Simulation summary

Crystal  System  Theory  Remark  Stable charge across the gap of amorphous InGaZnO4 [e]
Al_Ga defect near the interface between amorphous Al2O3 and the amorphous InGaZnO4 beneath it  4.0 Å into the amorphous InGaZnO4 from interface 1, at a site bonded to 4 O  r2SCAN  one site in one model; shallow levels aren't counted  0.00
In on Si's site near the interface of amorphous SiO2 on amorphous InGaZnO4  1.4 Å into the amorphous SiO2 from interface 1, at a site bonded to 4 O  r2SCAN  one site in one model; shallow levels aren't counted  -1
W replacing Ga, plus added F, near the interface of an amorphous HfO2 layer on amorphous InGaZnO4  6.1 Å into the amorphous InGaZnO4 from interface 1  r2SCAN  one site in one model; shallow levels aren't counted; includes a wider rearrangement of the stack  2